crystal & space group & case & method & remark & volume per atom [Å3/atom] \\
\hline
Na$_{2}$SiN$_{2}$ & C2/m & - & PET-OMat-S+D3(BJ) (machine-learned potential) & - & 15 \\
Ru$_{3}$IrCo$_{3}$ & R3m & - & GGA-PBEsol & - & 12 \\
Ca$_{3}$NiMnO$_{6}$ & R$\bar{3}$c & - & r²SCAN & not the ground state & 11 \\
Mg$_{2}$Hg$_{2}$Se$_{3}$S & Pm & - & GGA-PBEsol & - & 27 \\
CH$_{4}$N$_{2}$Se & P4/nmm & - & r2SCAN+D3(BJ) & - & 12 \\
Li$_{7}$NbO$_{6}$ & R3 & (11$\bar{2}$0) plane strained biaxially by -1% & GGA-PBEsol & - & 9 \\
TiMo3S4Se4 & P3m1 & - & r2SCAN+D3(BJ) & - & 19 \\
Sr$_{2}$AgSn & P2$_{1}$/m & - & r²SCAN & - & 34 \\
NiCu$_{7}$ & I4/mmm & - & r²SCAN & - & 11 \\
Pb$_{4}$SnS$_{5}$ & R$\bar{3}$m & - & SOGGA & - & 25 \\
CaTl2As2 & P63/mmc & - & optPBE-vdW & - & 30 \\
CdMgSSe & R3m & - & GGA-PBEsol & - & 25 \\
ordered MgW$_{0.5}$Mo$_{0.5}$ & P4mm & - & MACE-MPA-0 (machine-learned potential) & - & 18 \\
Mg$_{3}$RuPd$_{2}$Ge$_{3}$ & P$\bar{6}$2m & - & GGA-PBEsol & - & 16 \\
LaNd$_{2}$SnO & P4/mmm & (001) plane strained biaxially by -2% & GGA-PBEsol & - & 23 \\
Sr$_{2}$Cu$_{3}$O$_{5}$ & Cmmm & (010) plane strained biaxially by +1% & MACE-MPA-0 (machine-learned potential) & - & 14 \\
Ba$_{3}$Sr$_{3}$Zn$_{2}$CdIn$_{3}$ & Imm2 & - & r2SCAN+D3(BJ) & - & 34 \\
CaAg$_{2}$Si$_{2}$ & I4/mmm & (100) plane strained biaxially by -1.2% & HSE & - & 19 \\
Ga$_{4}$Al$_{2}$PSb$_{5}$ & P3m1 & uniaxially strained by +2.25% along [1$\bar{1}$00] & GGA-PBEsol & - & 28 \\
Ta2MoO8 & Cmm2 & - & PET-MAD-S 1.6 (machine-learned potential) & - & 14 \\
FePd$_{2}$Se$_{2}$ & Ibam & uniaxially strained by -1.6% along [010] & GGA-PBEsol & - & 15 \\
Pb$_{2}$GeMgTe$_{4}$ & Cmmm & at 6 GPa & GGA-PBEsol & - & 27 \\
MnFe$_{2}$Pt$_{2}$Pd & P4/mmm & - & r²SCAN & - & 14 \\
Hf$_{2}$Pt$_{3}$Si$_{4}$ & P$\bar{3}$m1 & - & PET-OMat-S (machine-learned potential) & - & 18 \\
AlBiSe & Pnma & - & LAK & - & 31 \\
In$_{3}$Al$_{2}$BP$_{6}$ & P3m1 & at 3 GPa & r²SCAN & - & 21 \\
TiMoP$_{2}$ & P6$_{3}$/mmc & - & r²SCAN & - & 15 \\
Cd$_{5}$Sn$_{3}$ & P4/mmm & - & optB88-vdW & - & 26 \\
Mn2AlGa & P4/mmm & - & PET-OMat-S (machine-learned potential) & - & 13 \\
copper(I) dicyanamide & Cmcm & uniaxially strained by +1% along [001] & r2SCAN+D3(BJ) & - & 13 \\
Sr$_{2}$Ag$_{2}$MgO$_{2}$Se$_{2}$ & I4/mmm & - & PET-OMat-S (machine-learned potential) & - & 19 \\
Ta$_{5}$W$_{2}$ & C2/m & (001) plane strained biaxially by -1.5% & EAM (force field) & - & 17 \\